{"compound": "HfTi7C4N4", "space_group": "R3m", "method": "PET-OMat-S (machine-learned potential)", "K_0 [GPa]": 252}
{"compound": "Mg5Pd4In4(110) surface", "space_group": "I4/m", "system": "film thickness 8.6 Å", "method": "vdW-DF2", "electron work function [eV]": 3.82}
{"compound": "Ti3Fe8Pt", "space_group": "P3m1", "system": "neutral titanium-on-iron antisite (site 3 of 4), pure-element reservoirs, 36-atom supercell", "method": "PET-OMat-S (machine-learned potential)", "E_form [eV]": 0.24}
{"compound": "Rh8Pd", "space_group": "I4/mmm", "method": "DFT-PBEsol", "atomic volume [Å^3/atom]": 13.6}
{"compound": "Ag4In5", "space_group": "C2/m", "method": "DFT-PBEsol", "remark": "without LO-TO splitting", "highest optical phonon frequency at Γ [cm-1]": 171}
{"compound": "In2Ga4As3Sb3", "space_group": "P31m", "system": "indium-site lead, on 1 of 6 sublattice sites", "method": "DFT-PBEsol", "remark": "doubtful", "total magnetization of the cell [Bohr magnetons]": 0.240, "highest spin moment of any atom [Bohr magnetons]": 0.022}
{"compound": "CaAuZnGa2", "space_group": "Imm2", "system": "neutral missing gallium atom (5-fold site), pure-element reservoirs, 25-atom supercell", "method": "DFT (r2SCAN)", "E_form [eV]": 1.36}
{"compound": "YV2Al4(101) surface", "space_group": "I4/mmm", "system": "film thickness 8.2 Å", "method": "DFT (r2SCAN)", "electron work function [eV]": 4.58}
{"compound": "In2ZrI6", "space_group": "R-3", "system": "atomically thin sheet, 4-layer stack", "method": "hybrid DFT (HSE06)", "ionization potential (IP) [eV]": 5.94}
{"compound": "La2AsTe", "space_group": "P4/mmm", "method": "HSE03", "calculated bandgap energy [eV]": 0.00}
{"compound": "MnCo2Al", "space_group": "Fm-3m", "method": "PBEsol+DMFT", "largest long-lived d-shell local moment in the paramagnetic state [Bohr magnetons]": 3.235, "largest instantaneous d-electron local moment [Bohr magnetons]": 3.459}
{"compound": "Ag2Nb2Se5S", "space_group": "Amm2", "method": "DFT (r2SCAN)", "remark": "doubtful: the result may have an error that comes from the set-up or the analysis", "mean separation ⟨d⟩ between selenium and its 3 closest neighbors [Å]": 2.691, "mean separation ⟨d⟩ between sulfur and its 3 closest neighbors [Å]": 2.489}